Simulation summary

According to r2SCAN, Cs2Pb4Rh (I4/mcm, no. 140) has a volumetric mass density of 6.56 g/cm^3 and a density of states at the Fermi level of 0.62 per eV per atom.
At the r2SCAN+D4 level, Te2TiZr2 (I4/mmm, no. 139) shows a largest site-resolved magnetic moment of 1.31 Bohr magnetons, a saturation magnetisation μ_0M_s of 0.00 T, an absolute DOS spin polarization at EF of 0.0 % and an energy advantage of parallel spin alignment over the best alternative arrangement of -154 meV per magnetic atom.
At the r2SCAN level, YMn6Sn6 (P6/mmm) shows a volume per atom of 19.7 Å^3/atom.
According to r2SCAN+rVV10, Bi2RhS4Cl (C2/m) has a volumetric mass density of 6.42 g/cm^3, an energy relative to competing phases of 36 meV/atom and a cohesive energy of 3.69 eV atom⁻¹.
According to HSE06, Hg2O4Si (P42/n, no. 86) has a volume per atom of 21.4 Å^3/atom.
At the r2SCAN level, Li2NdTe2 (P-3m1) shows a volumetric mass density of 5.15 g/cm^3, an energy relative to competing phases of 14 meV/atom and a density of states at the Fermi level of 0.32 per eV per atom.
At the r2SCAN+U level, cubic perovskite rubidium manganese trifluoride shows a volumetric mass density of 4.29 g/cm^3 and an energy relative to competing phases of -35 meV/atom. Experimentally, it has a density of 4.356 g/cm³ (single crystal).
At the r2SCAN level, Ag6Cr2O9 (P-3m1, no. 164) shows a ΔHf of -0.95 eV atom⁻¹.
According to r2SCAN, CoPRh (P4/nmm, no. 129) has a volume per atom of 12.6 Å^3/atom.
At the r2SCAN level, BaB2O2F4 (P21/c) shows an electronic part of the relative permittivity at the r²SCAN level of 2.09.
According to r2SCAN, Cs2F6KPd (I4/mmm, no. 139) has a volume per atom of 19.1 Å^3/atom.
According to r2SCAN, AgF6Nb (P42/mcm, no. 132) has a volumetric mass density of 4.47 g/cm^3, an energy relative to competing phases of -68 meV/atom and a cohesive energy of 4.68 eV atom⁻¹.
According to HSE06, Ba2LaO6Sb (R-3, no. 148) has a theoretical minimum direct band gap of 5.93 eV.
At the r2SCAN level, Li3O4Os (P2/c, no. 13) shows a ΔHf of -1.80 eV atom⁻¹.
According to r2SCAN, Be4C4MoTi (P63/mmc, no. 194) has a bulk modulus B of 255 GPa.
According to r2SCAN, Fe2Ga9Gd2Ru3 (I4/mmm, no. 139) has a magnetic moment of 0.00 μ_B/atom.